Calculated properties

Crystal & Space group & Case & Functional & Remark & Result \\
\hline
yttrium-doped HfO$_2$ in the polar Pca2_1 phase, Y on 6.25% of cation sites with compensating V_O on 1.56% of O sites & - & (001) film at +1% biaxial strain, one quasi-random Hf30Y2O63 cell, uniform polarization reversal with the polar and spacer layers swapping roles & r²SCAN+rVV10 & - & volume per cation site (at the transition state) 34.27 Å³; computed band gap (at the transition state) 3.86 eV \\
amorphous ternary oxide containing indium and zinc in a mole ratio of 1 to 5 & - & Zn atom (with a share of the trapped electrons; neighbours O at 1.98, 2.05 and 2.12 Å; nearest metal Zn at 2.37 Å; 2.39 Å from the defect) at interstitial H (charge -1; as a hydroxyl; nearest metals Zn at 2.4 Å, Zn at 2.5 Å, Zn at 2.7 Å, Zn at 2.8 Å and Zn at 2.8 Å) & r²SCAN ΔSCF & not checked against measurements; a learned potential made the glass; it may ionize in a larger cell; metals trap two of the electrons, and in HSE06 such forms are almost never as stable as charge +1; without the cell's charged background, about 0.2 eV higher per unit of positive charge & core-level Zn 2p binding-energy shift (relative to its element's mean in the defect-free film) -0.02 eV \\
short-circuited capacitor of tetragonal P4mm PbZr$_{0.5}$Ti$_{0.5}$O$_3$(001) with Co-terminated CoAl(001) electrodes & - & 16 cation planes thick, ending in (Zr,Ti)O2 below and PbO above, ordered alloy, CsCl-type CoAl strained to fit the film, abrupt single-domain model, polarized away from the top interface, at the interface that the polarization points away from & r²SCAN+rVV10 & not checked against measurements & distance from the film's outermost cations to the electrode's first plane 2.33 Å; buckling of the electrode's first plane 0.21 Å; Bader charge of the nearer half of the electrode 1.55 e/nm²; mean Bader charge of the film's outermost O -1.17 e; greatest height of the film's O beyond its outermost cations 0.47 Å \\
surface reaction H$_2$O(ads) + F(ads) → HF(ads) + OH(ads) on Pt(111) & - & - & harmonic transition-state theory on optB88-vdW//rev-vdW-DF2 & the same calculation in rev-vdW-DF2 missed its lab check on barriers; a lower minimum than the products' lies just after the saddle; the saddle is mainly another motion than the bond's breaking & log10 of the backward rate constant in s⁻¹ (300 °C, per site at unit coverages) 12.6 \\
rutile GeO$_2$:Ti (P42/mnm) with Ti_Ge on 2.08% of Ge sites, 7.5×10²⁰ cm⁻³ & - & periodic array of neutral dopants, at the undoped r2SCAN lattice, no spin-orbit coupling & TASK on r²SCAN geometries & not checked against measurements & dopant scattering potential for electrons (rms matrix element times cell volume, between states 0.62 Å⁻¹ apart and 1.07 eV from the band edge) 50 eV Å³ \\
orthorhombic YF$_3$ & - & calcium at the yttrium position & HSE06 & a lower state may be missing; a further charge may be stable; not checked against measurements & highest stable charge 1 e; lowest stable charge -1 e \\
NiSi & #62 & free-standing 3 nm thick (010) film, 18 atomic layers, with 3.5 H atoms/nm² adsorbed in an ordered layer on the top face & PBEsol on rescaled r²SCAN geometries & - & density of states at the Fermi level (per atom of the conductor) 0.278 states/(eV atom) \\
Ag substituting for Al at the Σ5 (310)[001] symmetric tilt grain boundary in L12 Al3Sc & - & 0.95 solute atoms per nm² & r²SCAN & - & shortest Ag-Al distance 2.66 Å; shortest Ag-Sc distance 3.10 Å; expansion normal to the boundary, relative to the clean one -0.01 Å \\
CoCp2 adsorbed on chlorinated monoclinic HfO2(-111), with 2.3 terminal Cl and 6.9 bridging Cl per nm² & - & coverage 0.76 per nm², intact & rev-vdW-DF2//r²SCAN+rVV10 & not checked against measurements; the gap nearly closes, so it's sensitive to the cell and method & adsorption energy (negative if bound) -0.80 eV \\
amorphous In-Ga-Zn oxide (In:Ga:Zn = 10:1:1) & - & O atom (bonded to 4 In at 2.13 to 2.28 Å) (the higher in coupling of 2 such), defect-free, quenched sample 6 & LAK on r²SCAN geometries & such values missed their lab check; a learned potential made the glass & quadrupole coupling C_Q of ¹⁷O 1.29 MHz \\
Si vacancy near the 4H-SiC/nitrided SiO$_2$ interface, polar faces & - & 3.8 Å into the 4H-SiC from interface 2, the C face, (000-1), of 4H-SiC against nitrided SiO2, at a site bonded to 4 C & TASK & one site in one model; one charge is only metastable; the same calculation in HSE06 missed its lab check & transition level above valence band of 4H-SiC (-3/-4) 3.08 eV \\
θ-Al$_2$O$_3$ & - & defect pair of silicon at the aluminum position and nitrogen at the oxygen position, charge +1, at a 3-fold site of O, C1 symmetry, atom: the defect's Si, with 3 O and 1 N as neighbours & r²SCAN & - & single-atom (Einstein) wavenumber (stiffest axis, with all other atoms held) 664 cm-1; single-atom (Einstein) wavenumber (middle axis, with all other atoms held) 645 cm-1; single-atom (Einstein) wavenumber (softest axis, with all other atoms held) 592 cm-1 \\
amorphous ternary oxide containing gallium and zinc in a mole ratio of 2 to 1 & - & Ga atom (bonded to 4 O; 3.84 Å from the defect) at interstitial H (charge -1; as a hydroxyl; nearest metals Ga at 2.4 Å, Ga at 2.6 Å, Ga at 2.9 Å, Zn at 3.0 Å and Ga at 3.1 Å) & r²SCAN & not checked against measurements; a learned potential made the glass; metals trap two of the electrons; without the cell's charged background, about 0.2 eV higher per unit of positive charge; with the core hole its sign may differ & initial-state Ga 1s binding-energy shift (relative to its element's mean in the defect-free film) 0.12 eV; initial-state Ga 1s binding-energy shift (relative to the same atom without the defect) -0.20 eV \\
parallel bilayer of GaSe-type GaTe in AbbA AbbA stacking & - & sites lettered from the bottom, anions in capitals & LDA & not checked against measurements & energy relative to AbbA BccB stacking 80.95 meV per unit cell; interlayer spacing between the facing atomic planes 4.182 Å \\
reaction SiCl4* → SiCl3* + Cl* on Si-terminated PtSi(011) (axes b < a < c) precovered with 5.1 Cl per nm² & - & 1.58 nm² cell & harmonic transition-state theory on r²SCAN+rVV10//rev-vdW-DF2 & the same calculation in rev-vdW-DF2 missed its lab check on clean surfaces' barriers; the surface itself rearranges; the layer rearranges into a higher form than its reference, and a lower one may exist; the barrier may be too high, as the path starts above the reactants' lowest state & log10 of the backward rate constant in s⁻¹ (300 °C, per site at unit coverages) 5.6 \\
gaseous Ir(OH)2 & - & name: dihydroxoiridium & binary-encounter-Bethe (BEB) theory on Hartree-Fock orbitals with an ωB97M-V threshold & not checked against measurements; a ground state's spin is unsure; spin-contaminated & total electron-impact ionization cross section at 10 eV 0.0615 Å² \\